Task: estimate the HISS result for C on Si's site with added H near the interface of nitrided SiO2 on the polar faces of 4H-SiC (0.7 Å into the 4H-SiC from interface 1, the Si face, (0001), of 4H-SiC against nitrided SiO2) (remark: one site in one model; the passivant doesn't stay bonded at the defect; the same calculation in HSE06 missed its lab check).
Answer: trap energy ET − EV for the +1/0 transition, with EV of 4H-SiC 1.74 eV and trap energy ET − EV for the 0/-1 transition, with EV of 4H-SiC 2.92 eV